Formula & System & Functional & Remark & log10 of the reverse reaction rate per site in s⁻¹ at unit coverages and 300 °C \\
\hline
decomposition of surface-bound Si$_{2}$H$_{6}$ to surface-bound SiH$_{3}$SiH$_{2}$ and H on Mo(321) with 7.2 coadsorbed Cl atoms per nm² & simulation cell of 1.11 nm² in the surface plane & harmonic transition-state theory on rev-vdW-DF2 & this method missed its lab check on clean surfaces' barriers; the layer rearranges into a higher form than its reference, and a lower one may exist; an adsorbate has partly split; an adsorbed state may be short-lived & 0.2 \\
CH$_{3}$C(O)CC(CH$_{3}$)O(ads) → CH$_{3}$CCC(CH$_{3}$)O(ads) + O(ads) on CoSi$_{2}$(110) with mixed Co/Si termination & - & harmonic transition-state theory on r2SCAN+rVV10//rev-vdW-DF2 & the same calculation in rev-vdW-DF2 missed its lab check on barriers & -1.3 \\